compound & space group & functional & mean electron mass [m_e] \\
\hline
CdLi2SiO4 & Pmn21, no. 31 & LDA & 0.41 \\